DFT results

Cu (Fm-3m), Ti-B pair (Ti on Cu's site and interstitial B), 108-site supercell by PBEsol on rescaled r2SCAN geometries (remark: not checked against measurements; the lone B has another site of nearly the same energy) -> maximum binding energy among the configurations examined (attraction positive) 0.242 eV
aluminum (Fm$\bar{3}$m, #225), Ru_Al–F_Al pair (with F off-center), 108-site supercell, 4.35 Å apart, on lattice sites 2.82 Å apart, sharing no host neighbours, F beside 3 Al by PBEsol on rescaled r2SCAN geometries (remark: the same calculation in r2SCAN missed its lab check on indium's pairs in Cu and Ag; takes r2SCAN's k-mesh correction, which is too large for this functional; may include binding to the vacancy beside F; may not be converged with the k-mesh) -> binding energy (positive for attraction) 0.064 eV